Calculated properties

borosilicate glass with four B to 15 Si (modelled as Si30B8O72), reaction B-O + HCl → B-Cl + H-O of one molecule with one B-O bond, at one 1.36 Å bond picked as typical, with the attacked B bonded to 3 O, and the leaving O to 1 B and 1 Si at an angle of 149° to the bond, in the product | r²SCAN+rVV10 (remark: the glass is a bond-switching model; the attacked bond doesn't fully break) | distance from the attacked B to the leaving O 1.73 Å | distance from the attacked B to the molecule's Cl 1.85 Å | distance from the molecule's Cl to the transferred H 3.18 Å | distance from the leaving O to the transferred H 0.97 Å